amorphous oxide with a metal composition of In:Ga:Zn = 3:1:1, O atom (bonded to 3 In; 3.45 Å from the defect) at an O vacancy (charge 0; the missing O was bonded to 4 In; nearest metals In at 1.9 Å, In at 2.0 Å, In at 2.6 Å, In at 2.6 Å and In at 3.6 Å); DFT-r2SCAN (remark: not checked against measurements; a learned potential made the glass; with the core hole its sign may differ); initial-state O 1s core-level binding energy shift relative to the O average in the defect-free film -0.20 eV; ΔEB(O 1s, initial state) with respect to the same site in the defect-free cell 0.03 eV
amorphous oxide with a metal composition of In:Ga:Zn = 4:1:1, Zn atom (bonded to 5 O; to 4 O without the defect; 2.46 Å from the defect) at interstitial H (charge -1; as a hydroxyl; nearest metals Zn at 2.5 Å, In at 2.8 Å, In at 2.8 Å, Ga at 3.0 Å and Ga at 3.1 Å); HSE06 on r2SCAN geometries (remark: such values missed their lab check; a learned potential made the glass; it may ionize in a larger cell; metals trap two of the electrons, and in HSE06 such forms are almost never as stable as charge +1); nuclear quadrupole coupling constant C_Q of ⁶⁷Zn -31.5 MHz